DFT results

## reaction Ru(C6H6)(chd)* → Ru(cyclo[CCHCHCHCHCH])(chd)* + H* on Ru(0001), chd: 1,3-cyclohexadiene
optB88-vdW//rev-vdW-DF2 results
remark: this method puts whole depositions too far uphill
reaction energy (each species adsorbed separately): -2.43 eV

## Mo(110) clean surface, reaction AlMe* → Al* + Me* (further dissociation; following AlMe3 → AlMe2* + Me* and then AlMe2* → AlMe* + Me*; the grafted Al is bonded to four Mo of the surface), slab model with a 1.12 nm² lateral cell
rev-vdW-DF2//r²SCAN+rVV10 results
remark: not checked against measurements
reaction energy (to the product, at the best site found): -0.10 eV